First-principles data

* PbSiGe2 (P-4m2, No. 115), P222 order: r2SCAN (remark: doubtful: it includes the strain energy of another functional's geometry) energy difference ΔE with respect to the P-4m2 ordered configuration -0.009 meV per atom
* ordered Hf0.25Zr0.75O2 (C2/c, No. 15): PBE (remark: doubtful: it includes the strain energy of another functional's geometry) energy difference ΔE with respect to the P-4m2 ordered configuration -0.116 meV per atom
* In2Ru3Mn3C2 (P4mm, No. 99): RPBE (remark: doubtful: it includes the strain energy of another functional's geometry) energy difference ΔE with respect to the P-4m2 ordered configuration -10.48 meV per atom
* ordered In0.5Al0.5Sb (F-43m, No. 216): PBEsol energy difference ΔE with respect to the P-4m2 ordered configuration 6.357 meV per atom
* ordered Sn0.25Ge0.75 (P-4m2, No. 115), Pmm2 order: WC (remark: doubtful: it includes the strain energy of another functional's geometry) energy difference ΔE with respect to the P-4m2 ordered configuration -0.033 meV per atom
* ordered InSb0.5As0.5 (F-43m, No. 216): PET-OMat-S (machine-learned potential) energy difference ΔE with respect to the P-4m2 ordered configuration 3.696 meV per atom
* Al2PAs (Ima2): PBE (remark: doubtful: it includes the strain energy of another functional's geometry) energy difference ΔE with respect to the P-4m2 ordered configuration 0.883 meV per atom
* CdYRbN2 (Pm, No. 6): PBE (remark: doubtful: it includes the strain energy of another functional's geometry) energy difference ΔE with respect to the P-4m2 ordered configuration 60.55 meV per atom